We ran GGA-PBE on orthorhombic copper silver sulfide (AgCuS) (space group Cmcm) and found that its lowest optical phonon at the zone centre (negative if imaginary) is 38.79 cm⁻¹.
When hexagonal Hg₂Th (space group P6₃/mmc) (-3.6% biaxial strain in the (10-10) plane) is calculated with GGA-PBEsol, the lowest optical phonon at the zone centre (negative if imaginary) is 56.36 cm⁻¹.
We ran MACE-MPA-0+D3(BJ) (machine-learned potential) on rhombohedral Hf₃Si₃N₈ (space group R3) and found that its lowest optical phonon at the zone centre (negative if imaginary) is 84.76 cm⁻¹.
We ran r²SCAN on BeZn3Te4 (space group P3m1) and found that its lowest optical phonon at the zone centre (negative if imaginary) is 38.06 cm⁻¹.
When Sr2GaNbO6 (space group P4/mmm) is calculated with GGA-PBEsol, the lowest optical phonon at the zone centre (negative if imaginary) is -50.98 cm⁻¹.
We ran GGA-PBEsol on rhombohedral Nb₂LiNaO₆ (space group R3) (at 8 GPa) and found that its lowest optical phonon at the zone centre (negative if imaginary) is 136.4 cm⁻¹, its mean electronic relative permittivity is 5.535, its long-wavelength refractive index (mean over directions) is 2.353 and its birefringence (extraordinary less ordinary index) is -0.030.
When InGa2AlO6 (space group R3) (-2.4% biaxial strain in the (0001) plane) is calculated with GGA-PBEsol, the lowest optical phonon at the zone centre (negative if imaginary) is 152.4 cm⁻¹, the mean electronic relative permittivity is 4.144, the long-wavelength refractive index (mean over directions) is 2.036 and the birefringence (extraordinary less ordinary index) is 0.002.
When hexagonal Ti₂TaC₂Si (space group P-6m2) is calculated with SevenNet-0 (machine-learned potential), the lowest optical phonon at the zone centre (negative if imaginary) is 53.17 cm⁻¹.
We ran Stillinger-Weber (force field) on trigonal Zn₈S₄Se₃Te (space group P3m1) and found that its lowest optical phonon at the zone centre (negative if imaginary) is 30.16 cm⁻¹.
When tetragonal ordered KCl₀.₅Br₀.₅ (space group P4/mmm) (at 3 GPa) is calculated with GGA-PBE, the lowest optical phonon at the zone centre (negative if imaginary) is 41.78 cm⁻¹, the mean electronic relative permittivity is 2.559, the long-wavelength refractive index (mean over directions) is 1.600 and the birefringence (extraordinary less ordinary index) is -0.003.
When gamma-lithium boronitride is calculated with GGA-PBEsol, the lowest optical phonon at the zone centre (negative if imaginary) is 135.1 cm⁻¹, the mean electronic relative permittivity is 3.899, the long-wavelength refractive index (mean over directions) is 1.975 and the birefringence (extraordinary less ordinary index) is -0.019.
We ran GGA-PBE on NbV (space group Cmmm) and found that its lowest optical phonon at the zone centre (negative if imaginary) is 141.5 cm⁻¹.
When a sheet of Mo3S4Se2 (+0.5% biaxial strain in its plane) is calculated with DFT-LDA, the lowest optical phonon at the zone centre (negative if imaginary) is 112.2 cm⁻¹.
When monoclinic ZrHf₃S₅Se₃ (space group Pm) is calculated with PET-OMAD-S+D3(BJ) (machine-learned potential), the lowest optical phonon at the zone centre (negative if imaginary) is 33.57 cm⁻¹.
We ran GGA-PBEsol on orthorhombic MoNb (space group Cmmm) and found that its lowest optical phonon at the zone centre (negative if imaginary) is 196.2 cm⁻¹.
We ran GFN1-xTB (tight binding) on monoclinic ordered Si₀.₅Ge₀.₅ (space group P2₁/m) (+2% biaxial strain in the (001) plane) and found that its lowest optical phonon at the zone centre (negative if imaginary) is 71.51 cm⁻¹.
We ran PET-OMat-S+D3(BJ) (machine-learned potential) on cubic MoLaMgNaO₆ (space group F-43m) and found that its lowest optical phonon at the zone centre (negative if imaginary) is -194.8 cm⁻¹.
When Mg3Zn5Se8 (space group Pm) is calculated with MACE-MPA-0 (machine-learned potential), the lowest optical phonon at the zone centre (negative if imaginary) is 50.39 cm⁻¹.
We ran MACE-MPA-0 (machine-learned potential) on tetragonal Nb₂PbSrO₆ (space group P4/mmm) and found that its lowest optical phonon at the zone centre (negative if imaginary) is 24.33 cm⁻¹.
We ran GGA-PBE on zircon-type scandium(III) phosphate and found that its lowest optical phonon at the zone centre (negative if imaginary) is 126.3 cm⁻¹.
When tetragonal Sn₃ZnMn₂Sr₂ (space group I4mm) is calculated with SevenNet-0 (machine-learned potential), the lowest optical phonon at the zone centre (negative if imaginary) is 32.56 cm⁻¹.
We ran GGA-PBEsol on cubic InB₃Sb₄ (space group P-43m) and found that its lowest optical phonon at the zone centre (negative if imaginary) is 66.86 cm⁻¹.
We ran GGA-PBE on alpha-lithium metaaluminate (space group R-3m) (-2.4% biaxial strain in the (0001) plane) and found that its lowest optical phonon at the zone centre (negative if imaginary) is 255.0 cm⁻¹ and its mean electronic relative permittivity is 3.066.
When orthorhombic PbGe₉ (space group Imm2) is calculated with GGA-PBE, the lowest optical phonon at the zone centre (negative if imaginary) is 38.60 cm⁻¹.